DFT results

Calculations on a Lu-on-Hf substitution complexed with an Y-on-Hf substitution (LuHf–YHf) in monoclinic HfO2 (charge -1, spin 1/2, about C1 symmetry, nucleus: Hf with 7 O at 2.04 to 2.26 Å, 3.91 Å from the atom with the most spin) with HSE06 (remark: this charge is never the stable one; the isotropic part lacks core polarization) yield a ¹⁷⁷Hf A-tensor eigenvalue of smallest magnitude of -2.56 MHz, a ¹⁷⁷Hf principal hyperfine coupling constant (middle by magnitude) of -2.63 MHz and a ¹⁷⁷Hf principal hyperfine coupling constant (largest in magnitude) of -2.75 MHz.

Calculations on an Ag-on-Hf substitution (AgHf) in ordered Hf0.5Zr0.5O2 (Pc, monoclinic) (polar orthorhombic phase, Hf and Zr in alternate (001) planes, charge +1, spin 1, about C1 symmetry, nucleus: Hf with 7 O at 2.03 to 2.24 Å, 2.24 Å from the atom with the most spin) with HSE06 (remark: hardly checked against measurements for such a metal; a lower, rearranged state exists; the isotropic part lacks core polarization) yield a ¹⁷⁷Hf A-tensor eigenvalue of smallest magnitude of -6.38 MHz, a ¹⁷⁷Hf principal hyperfine coupling constant (middle by magnitude) of -6.52 MHz and a ¹⁷⁷Hf principal hyperfine coupling constant (largest in magnitude) of -7.18 MHz.